When SnAs (tin monoarsenide) (I4mm, tetragonal) is calculated with r2SCAN+rVV10, the product of resistivity and electron mean free path along the least favourable axis is 78.2 ×10⁻¹⁶ Ω m².
When AuSr (P21/m, monoclinic) is calculated with r²SCAN, the product of resistivity and electron mean free path along the least favourable axis is 41.4 ×10⁻¹⁶ Ω m².
We ran r²SCAN on Ni2Mg2Sr (I4/mmm, tetragonal) and found that its product of resistivity and electron mean free path along the least favourable axis is 20.1 ×10⁻¹⁶ Ω m².
We ran r²SCAN on InZn2Ni3 (P4/mmm, tetragonal) and found that its product of resistivity and electron mean free path along the least favourable axis is 10.0 ×10⁻¹⁶ Ω m².
When Ni6FeMn (P4/mmm, tetragonal) is calculated with r²SCAN, the product of resistivity and electron mean free path along the least favourable axis is 10.3 ×10⁻¹⁶ Ω m² and the current spin polarisation P is 67 %.
When Nb5Si3B (P63/mcm, hexagonal) is calculated with r²SCAN, the product of resistivity and electron mean free path along the least favourable axis is 17.6 ×10⁻¹⁶ Ω m².
When Ti2Pd9Sn (P4/mmm) is calculated with r²SCAN, the product of resistivity and electron mean free path along the least favourable axis is 92.7 ×10⁻¹⁶ Ω m².
We ran r²SCAN on AgPtRhBa6 (P-31c, trigonal) and found that its product of resistivity and electron mean free path along the least favourable axis is 59.8 ×10⁻¹⁶ Ω m².
When BePtSi (Pnma, orthorhombic) is calculated with r²SCAN, the product of resistivity and electron mean free path along the least favourable axis is 54.1 ×10⁻¹⁶ Ω m².
When Eu3Ga8 (Immm) is calculated with r²SCAN, the product of resistivity and electron mean free path along the least favourable axis is 53.9 ×10⁻¹⁶ Ω m² and the current spin polarisation P is -24 %.
When PbPdY (P-62m, hexagonal) is calculated with r²SCAN, the product of resistivity and electron mean free path along the least favourable axis is 66.1 ×10⁻¹⁶ Ω m².
When Sc2GeTe (R-3m, rhombohedral) is calculated with r²SCAN, the product of resistivity and electron mean free path along the least favourable axis is 65.0 ×10⁻¹⁶ Ω m².
We ran r²SCAN on Fe2Pt2Cu (C2/m) and found that its product of resistivity and electron mean free path along the least favourable axis is 11.8 ×10⁻¹⁶ Ω m² and its current spin polarisation P is 55 %.
When MoTa6 (R-3m, rhombohedral) is calculated with r²SCAN, the product of resistivity and electron mean free path along the least favourable axis is 7.55 ×10⁻¹⁶ Ω m².
We ran r²SCAN on PtNb14Ta (Cmmm, orthorhombic) and found that its product of resistivity and electron mean free path along the least favourable axis is 10.1 ×10⁻¹⁶ Ω m².
When CaFe4Sn6 (I-42m) is calculated with r²SCAN, the product of resistivity and electron mean free path along the least favourable axis is 80.0 ×10⁻¹⁶ Ω m².